Simulation summary

DFT (r2SCAN) run on Sc6GeTe5 (space group C2/m, No. 12), neutral vacancy on the Te sublattice, Te-rich conditions finished: energy of formation = 3.91 eV
DFT (r2SCAN) run on Hf4TaN4 (space group I4/m, No. 87), neutral vacancy on the N sublattice, N-rich conditions finished: energy of formation = 3.77 eV
DFT (r2SCAN) run on Sr4Nb2O9 (space group P63/m, No. 176), neutral vacancy on the Nb sublattice, Nb-rich conditions finished: energy of formation = 13.62 eV
r2SCAN+U run on Hf2MoO6 (space group P-1, No. 2), neutral vacancy on the Mo sublattice, Mo-rich conditions finished: energy of formation = 4.55 eV
r2SCAN+rVV10 run on Sr2AgZn7 (space group P-4m2), neutral Zn vacancy, Zn-rich finished: energy of formation = 0.48 eV
DFT (r2SCAN) run on Sr3Pd4As4 (space group Pmmm, No. 47), neutral vacancy on the Sr sublattice, Sr-rich conditions finished: energy of formation = 4.06 eV
DFT (r2SCAN) run on MgV5O10 (space group P-1, No. 2), neutral vacancy on the O sublattice, O-rich conditions finished: energy of formation = 4.72 eV
r2SCAN+U run on beta-BiFeO3 (space group Pnma, No. 62), neutral vacancy on the Fe sublattice, Fe-rich conditions finished: energy of formation = 5.78 eV
DFT (r2SCAN) run on Er2Sn2O7 pyrochlore, neutral vacancy on the O sublattice, O-rich conditions finished: energy of formation = 4.03 eV
DFT (r2SCAN) run on Ba3RhZn3 (space group C2/m, No. 12), neutral vacancy on the Zn sublattice, Zn-rich conditions finished: energy of formation = 0.48 eV
r2SCAN+U run on rutile (TiO2), neutral vacancy on the O sublattice, O-rich conditions finished: energy of formation = 5.49 eV
DFT (r2SCAN) run on Ba3Ta2O7 (space group I4/mmm, No. 139), neutral vacancy on the O sublattice, O-rich conditions finished: energy of formation = 6.45 eV